Q: What does r²SCAN with HSE06 band edges give for Ni on Al's site in Al7BN8 (space group Cm) (an ordered alloy, on the 4b site with 4 N neighbours at a mean 1.90 Å) (remark: less sure for a partly filled d or f shell; the host's gap may be too narrow; this method missed its lab check)?
A: The (2+/0) CTL above the VBM is 0.95 eV, the (2+/0) CTL below the CBM is 4.14 eV, the (0/−) CTL above the VBM is 2.30 eV, the (0/−) CTL below the CBM is 2.79 eV, the (−/2−) CTL above the VBM is 3.96 eV and the (−/2−) CTL below the CBM is 1.12 eV.